formula	case	theory	remark	Zn Bader charge (ground state) [e]	Bader charge on core-ionised Zn, counting the hole's positive charge [e]	range (max − min) of Zn 2p3/2 shifts over like atoms in the initial-state approximation [eV]
clean wurtzite ZnO(10-10)	surface Zn atom (bonded to 3 O, and to Cl of the adsorbate; 0.1 Å above the adsorbate-free surface's top heavy atom; one of 3 alike) beside the adsorbed product of the step TiCl3* → TiCl2* + Cl* (earlier: TiCl4 dissociates at its bond to Cl), surface coverage 0.75 nm⁻²	r2SCAN on r2SCAN+rVV10 geometries	the product may have lower forms	1.26	1.82	0.27